DFT results

Al2PtIrLa in P4/nmm, (1 0 1) surface, La termination above IrAl | r2SCAN meta-GGA | work function Φ: 3.19 eV
ordered AgIn0.5Ga0.5Se2 in I-4, Mg substituting for Ga, in the growth that favours it most | r2SCAN+rVV10 with HSE06 band edges | defect formation energy of the 0 charge state for EF at the valence band edge: 1.03 eV | defect formation energy of the -1 charge state for EF at the valence band edge: 1.08 eV
CuSCN in P63mc, interstitial S | r2SCAN with HSE06 band edges | ε(0/−) − Ev: 1.61 eV | Ec − ε(0/−): 1.59 eV | ε(−/2−) − Ev: 2.43 eV | Ec − ε(−/2−): 0.77 eV
sapphire (Al2O3), complex formed by C substituting for Al and Hf substituting for Al | HSE06 hybrid DFT (remark: C_Al–Hf_Al(-2) has rearranged away from the named sites; the host may rearrange around C_Al(-3)) | complex binding energy for (C_Al-Hf_Al)′′ formed from C_Al′′′ + Hf_Al• (positive means attraction): 2.42 eV
CuBa2Ge in R3m | r2SCAN+rVV10 | E_form: -0.40 eV atom⁻¹
half-Heusler SnAuSc in F-43m, neutral Sc-site vacancy, Sc-rich | r2SCAN meta-GGA | E_f: 3.09 eV
hexagonal La2O3, complex formed by N substituting for O and Y substituting for La | r2SCAN meta-GGA | metastable ε(+/0) − Ev: 1.14 eV
Mg5B3O9F in Pnma, F self-interstitial, in the growth that favours it most | r2SCAN with HSE06 band edges | formation energy with the Fermi level at midgap: 1.87 eV
Au3SbS3 in R3c, self-trapped hole (STH) | r2SCAN meta-GGA (remark: no self-trapped carrier was found) | trapping energy E_trap: 0.00 eV
Au2BaSb2 in P21/m, (0 0 1) surface, Ba termination above Sb and, on the other side, Au termination above 2 Sb | r2SCAN+rVV10 | surface energy averaged over both terminations: 0.87 J/m2 | mean tensile surface stress τ (in-plane average): -0.2 N/m
Fe2GdSi2 in I4/mmm, (0 0 1) surface, a half layer of Gd termination above Si | r2SCAN meta-GGA | direction-averaged surface stress (tensile positive): 1.8 N/m
baddeleyite (ZrO2), Si substituting for Zr | r2SCAN with HSE06 band edges (remark: further charges may be stable) | ε(4+/3+) − Ev: 0.62 eV | Ec − ε(4+/3+): 4.59 eV | ε(3+/2+) − Ev: 0.63 eV | Ec − ε(3+/2+): 4.58 eV | ε(2+/0) − Ev: 1.08 eV | Ec − ε(2+/0): 4.12 eV
ZnRb2I4 in P21/m, (0 1 1) surface, Rb termination above I, from the bulk band edges | HSE06 hybrid DFT | electron affinity (EA): 1.86 eV
α-MoO3 in Pnma, Nb on Mo's site | r2SCAN+rVV10 with HSE06 band edges (remark: further charges may be stable) | spectral width of the emission at T = 300 K (e⁻ capture, initial q = 0): 0.70 eV
Bi2MnCa in P4/nmm, (1 0 2) surface, MnBi termination above Ca | r2SCAN+rVV10 | outward displacement of the outermost Mn atoms relative to the slab centre: -0.30 angstrom | outward displacement of the outermost Bi atoms relative to the slab centre: 0.32 angstrom
gurimite (V2Ba3O8), (0001) surface, Ba termination above 3 O | r2SCAN meta-GGA | surface energy σ: 0.56 J/m2
Zn2PN3 in Cmc21, (0 1 0) surface, N termination above Zn2P | r2SCAN meta-GGA | depth of empty surface states below the conduction band minimum: 0.54 eV | direction-averaged surface stress (tensile positive): -1.9 N/m
Zn4SrGe3 in P4/mmm, (1 0 0) surface, SrZn2Ge termination above Zn2Ge2 | r2SCAN meta-GGA | work function Φ: 3.54 eV
orthorhombic W2C, dilute F substituting for C | r2SCAN meta-GGA (remark: with a chemical potential of -0.35 eV for the replaced atom) | solution enthalpy referenced to the pure solute element: 2.14 eV
paracostibite CoSbS, (0 0 1) surface, S termination above Co, from the bulk band edges | r2SCAN meta-GGA | electron affinity (EA): 4.70 eV
Al16Rh7Sc6 in Fm-3m, (1 0 0) surface, 4 Al termination above Sc and, on the other side, 4 Al termination above Sc4Rh3 | r2SCAN meta-GGA | surface energy averaged over both terminations: 1.82 J/m2 | mean tensile surface stress τ (in-plane average): 1.1 N/m
Ti4BaO9 in Pmmn, (0 0 1) surface, 2 O termination above O | r2SCAN meta-GGA | outward displacement of the outermost O atoms relative to the slab centre: -0.05 angstrom
SrCaTi2O6 in Pmc21, O vacancy, site 2b at 0.5 0.32 0.49, in the growth that favours it most | r2SCAN with HSE06 band edges (remark: further charges may be stable) | defect formation energy of the +2 charge state for EF at the valence band edge: -6.75 eV | defect formation energy of the +1 charge state for EF at the valence band edge: -2.88 eV | defect formation energy of the 0 charge state for EF at the valence band edge: 1.00 eV
RhFe3Zn2O8 in R-3m, (01-12) surface, a half layer of Zn termination above 2 O, from the bulk band edges | r2SCAN+U | electron affinity (EA): 3.90 eV
Ca5V3O14 in P63/m, (0001) surface, a half layer of Ca termination above 3 O and Ca3V3O6 and, on the other side, O termination above a half layer of Ca and 3 O | r2SCAN meta-GGA | surface energy averaged over both terminations: 0.75 J/m2 | mean tensile surface stress τ (in-plane average): 1.2 N/m
SmTlSe2 in R-3m, (10-110) surface, Se termination above TlSm | r2SCAN+rVV10 (remark: 4f levels left out) | direction-averaged surface stress (tensile positive): 0.3 N/m
Ba3P2Se8 in P21/c, Sr substituting for Ba, site 4e at 0.42 0.52 0.33 | r2SCAN+rVV10 with HSE06 band edges | number of unpaired electrons (q = +1): 1 | number of unpaired electrons (q = 0): 0.00
AgHf in P4/nmm, (1 0 1) surface, a half layer of Hf termination above Hf and, on the other side, a half layer of Hf termination above Ag | r2SCAN meta-GGA | surface energy averaged over both terminations: 1.93 J/m2 | mean tensile surface stress τ (in-plane average): 2.1 N/m
LuSeO3F in P21/m, Cl substituting for O, site 2e at 0.08 0.25 0.47 | HSE06 hybrid DFT | ε(+/0) − Ev: 2.34 eV | Ec − ε(+/0): 3.08 eV | ε(0/−) − Ev: 3.29 eV | Ec − ε(0/−): 2.12 eV
wurtzite ZnS in P63mc, S on the Zn site | HSE06 hybrid DFT | ZPL (h⁺ capture at q = -1): 2.00 eV | structural relaxation energy after a defect of charge -1 captures a hole: 0.91 eV | average phonon energy ⟨ħω⟩ for hole trapping at a defect of charge -1: 23 meV | lower bound on the HR factor for hole capture at charge -1: 40.2 | classical energy barrier for hole capture by multiphonon emission at charge -1: 0.33 eV | PL peak position for radiative hole capture by the -1 charge state: 1.09 eV
Gd2S3-type Y2O3 in Pnma, Cl substituting for O, site 4c at 0.03 0.25 0.39 | HSE06 hybrid DFT | ε(+/0) − Ev: 4.26 eV | Ec − ε(+/0): 0.02 eV
C7H6NNaO3S2 in P212121, (0 1 1) surface, H termination above O (out of NaCHO2N), CH, O, S (out of CS), a half layer of C2H4, C (out of CS), C2HO, NaCHON (out of NaCHO2N), C and C2H2S | r2SCAN+rVV10 | outward displacement of the outermost H atoms relative to the slab centre: -0.02 angstrom